First-principles data

Crystal	Symmetry	System	Theory	Result
monoclinic NiFe	P2/m	-	GGA-PBEsol	formation energy -0.02 eV/atom
tetragonal ordered Sc₀.₅In₀.₅N	P4/mmm	-1.5% uniaxial strain parallel to [100]	PET-MAD-S 1.6 (machine-learned potential)	volume 11.9 Å³/atom
monoclinic ordered Ga₀.₇₅In₀.₂₅Sb	Cm	-	GGA-PBE	volume 31.6 Å³/atom
TaW4	C2/m	-	PET-OMat-S (machine-learned potential)	lowest optical phonon at the zone centre (negative if imaginary) 129.2 cm⁻¹